Simulation summary

[r²SCAN+rVV10] pristine Co(0001), S atom (in C2H5S; bonded to C, and to 3 Co of the surface) of reacted EtSH (split into C2H5S (on Co) and H (on Co)), coverage 1.19 per nm² (remark: other products may be lower): r(S-C) = 1.85 Å, minimum S–Co bond distance to the substrate = 2.18 Å, d_max(S–Co) to the surface = 2.24 Å, height above the topmost non-hydrogen atom of the adsorbate-free surface = 1.7 Å
[scalar-relativistic r²SCAN] an isolated pair of neutral O and In atoms, lowest electronic state found, head-on collision, by centre-of-mass energy (remark: not checked against measurements): r_min(E = 1 eV) = 1.475 Å, r_min(E = 3 eV) = 1.423 Å, r_min(E = 10 eV) = 1.304 Å, r_min(E = 30 eV) = 1.134 Å, r_min(E = 100 eV) = 0.891 Å, r_min(E = 300 eV) = 0.671 Å
[r²SCAN on r²SCAN+rVV10 geometries] amorphous BN with sp² bonding, reaction B-N + H2 → B-H + H-N of one molecule with one B-N bond, at one 1.46 Å bond picked as typical, with the attacked B bonded to 3 N, and the leaving N to 3 B at angles of 119° and 129° to the bond (remark: barely checked against measurements; the glass is a bond-switching model; probably about 0.2 eV too low, to judge by coupled cluster on molecules; the attacked bond doesn't fully break): TS energy (relative to the isolated molecule and bare glass) = 2.02 eV, barrier height from the molecule's lowest-energy configuration adjacent to the bond = 2.07 eV
[r²SCAN] amorphous indium gallium zinc oxide with an atomic ratio of In:Ga:Zn = 5:1:3, O atom (bonded to 2 In and 1 Ga; 2.62 Å from the defect) at an O vacancy (charge +2; the missing O was bonded to 3 In and 1 Ga; nearest metals In at 2.3 Å, In at 2.3 Å, Ga at 2.5 Å, In at 2.6 Å and In at 3.4 Å) (remark: such values missed their lab check; a learned potential made the glass; the sign means little, as η is near 1): ¹⁷O quadrupole coupling constant (C_Q) = 4.40 MHz, EFG asymmetry parameter η = 0.98
[HSE] LaAu [#63], r2SCAN structure, axes a < c < b: ballistic-limit conductance per cross-sectional area, current crossing the (111) plane = 0.439 ×10¹⁵ S/m²
[RPBE ΔSCF on r²SCAN+rVV10 geometries] bare Ru(0001), C atom (in CH3Al; bonded to 3 H and Al) of reacted AlHMe2 (split into CH4Al (on Ru) and CH3 (on Ru)), coverage 0.99 per nm² (remark: not checked against measurements; other products may be lower): core-level C 1s binding-energy shift (relative to C bonded to 3 H and Al in gaseous AlHMe2, after adding the adsorbate-free surface's work function) = -1.33 eV
[ωB97M-V//r²SCAN+rVV10] amorphous Al2O3 with 7.2 OH per nm², reaction WF6 → WF5* + F*, 1.11 nm² cell (remark: not checked against measurements; one patch of a glass that a learned potential made; other bonds change too; the slab has a lower form): reaction energy to the adsorbed products, relative to the separated reactants = -1.69 eV
[B2GP-PLYP-D3(BJ)//ωB97X-D3(BJ)] gas-phase ion-pair dissociation e⁻ + SiHFClBr → SiHClBr⁺ + F⁻ + e⁻ (remark: not checked against measurements): reaction threshold energy from thermochemistry at 0 K = 10.82 eV
[ωB97M-V/SMD//B3LYP-D4 with no outer waters and a literature proton hydration energy] the aqueous equilibrium C4H6NO4⁻ ⇌ C4H5NO4²⁻ + H⁺, ligand, in any protonation state: L-aspartate (remark: this method missed its lab check; the method's mean absolute error on like measurements is 3.0 log units): acid ionization constant (pK_a) at 25 °C = 11.4, standard-state reaction Gibbs free energy (25 °C) = 65.0 kJ/mol
[LC-ωPBE-D3(BJ)/SMD//B3LYP-D4] Si–O bond cleavage in Si(OH)F₂-OSi(OH)₃ (a cluster model of SiO₂) by HF₂⁻ in aqueous solution, 3 further explicit waters, etchant at 1 mol/L, associative path (remark: this method missed its lab check): ΔG of the product complex vs. separated reactants (25 °C) = -16.4 kJ/mol
[scalar-relativistic r²SCAN] an isolated pair of neutral F and Ni atoms, lowest electronic state found, spin-unrestricted: expectation value of the S² operator with the atoms 0.125 Å apart = 0.75, expectation value of the S² operator with the atoms 0.15 Å apart = 0.75, expectation value of the S² operator with the atoms 0.2 Å apart = 0.75, expectation value of the S² operator with the atoms 0.25 Å apart = 0.75, expectation value of the S² operator with the atoms 0.3 Å apart = 0.76, expectation value of the S² operator with the atoms 0.35 Å apart = 0.78
[RPBE ΔSCF on r²SCAN+rVV10 geometries] pristine W(110), C atom (in C5H5Ru; bonded to H, 2 C and Ru; one of 5 alike) of the adsorbed product of the step RuCp2 → Ru(C5H5)* + C5H5*, coverage 0.88 per nm² (remark: its lab check passed, but had no case like this; the product may have lower forms): C 1s binding energy (referenced to the Fermi level, calibrated to one measured line) = 284.32 eV
[scalar-relativistic r²SCAN] isolated neutral Fe–Pt atom pair, lowest electronic state found, relative to the separate atoms (remark: not checked against measurements; lacks spin-orbit coupling, which matters here): V(r = 1.6 Å) = 4.265 eV, V(r = 1.8 Å) = -1.336 eV, V(r = 2 Å) = -3.271 eV
[r²SCAN+rVV10] tBuOH adsorbed on bare CoSi2(111), ending in a Si-Co-Si trilayer, coverage 0.91 per nm², intact: shortest bond from adsorbate O to surface Si = 1.88 Å, largest-magnitude change in C-O bond length on adsorption (signed) = 0.079 Å, largest-magnitude change in O-H bond length on adsorption (signed) = 0.018 Å, maximum adsorption-induced C–C bond length change = -0.016 Å
[HSE] Y+W co-substituted ZrO₂ with the tetragonal P42/nmc structure (cation-site fractions: 12.5% Y, 6.25% W), stress-free, one quasi-random Zr26Y4W2O64 cell (remark: not checked against measurements; the tetragonal cell is distorted, and is tetragonal only on average): pseudocubic lattice parameter, shortest axis = 5.100 Å, intermediate-length cell edge in the pseudocubic setting = 5.126 Å, longest cell edge in the pseudocubic setting = 5.242 Å
[HSE06 (relaxed in HSE06)] interstitial N₂ in amorphous InGaZnO_x (In:Ga:Zn = 2:2:1), mean over sites beside voids, Fermi level at the conduction band minimum, against N2 gas (remark: a learned potential made the glass; not checked against measurements; without dispersion): defect formation energy E^f[X^q] for q = 0 = 1.20 eV